Computed values

formula, symmetry, method, ΔH_mix relative to LaYO3 (Pnma) and LaAlO3 (Pnma) [meV per atom]
La4Y3AlO12, P-1, GGA-PBEsol, 57.31